Simulation summary

- As dangling-bond defect (two Ga back bonds) in the near-interface region of the Al2O3/GaAs(001) stack with As-terminated GaAs, 0.7 Å into the GaAs from interface 1, the upper As-terminated (001) face of GaAs against Al2O3, total charge +1, reaction: As-H → bare As + H in a nearby bond: r²SCAN (remark: one path at one site in one model; the bonds that change differ from those named; not checked against measurements) energy of the initial state relative to the neutral passivated site alone and a hole at the valence edge of GaAs 0.32 eV, energy of the final state relative to the neutral passivated site alone and a hole at the valence edge of GaAs 1.18 eV